First-principles data

r²SCAN+D3(BJ) predicts that In2 Sb2 Se3 Te3 (space group No. 6) has a highest zone-centre vibration of the computed cell of 194.6 cm⁻¹ and an energy of mixing from InSbTe3 and InSbSe3 in the R3m structure of 16.98 meV/atom.
rigid-ion Morse (force field) gives Mg2 Ni1 O3 (space group No. 71) (-0.5% [100] uniaxial strain) a highest zone-centre vibration of the computed cell of 703.4 cm⁻¹, an energy relative to the unstrained cell of 0.198 meV/atom and a uniaxial stress, positive in tension of -1.352 GPa.
DFT-HSE06 gives As3 Ba4 P1 Zn2 (space group No. 8) a highest zone-centre vibration of the computed cell of 247.6 cm⁻¹ and an energy of mixing from Ba2ZnAs2 and Ba2ZnP2 in the Ibam structure of 1.767 meV/atom.
DFT-PBEsol predicts that Hf2 N2 S1 (space group No. 139) has a highest zone-centre vibration of the computed cell of 788.6 cm⁻¹.
DFT-PBEsol gives PbCdSn2Te2Se2 (space group Pmmm) a highest zone-centre vibration of the computed cell of 136.2 cm⁻¹.
SevenNet-l3i5 (machine-learned potential) gives Ag2 Co1 S4 Sn1 (space group No. 121) ((100) biaxial strain, ε = +1.6%) a highest zone-centre vibration of the computed cell of 281.4 cm⁻¹, an energy relative to the unstrained cell of 1.396 meV/atom and a mean in-plane stress, positive in tension of 0.613 GPa.
DFT-HSE06 predicts that post-perovskite MgGeO3 (space group No. 63) has a highest zone-centre vibration of the computed cell of 764.5 cm⁻¹.
DFT-HSE06 predicts that Ge1 O2 (space group No. 119) has a highest zone-centre vibration of the computed cell of 984.3 cm⁻¹.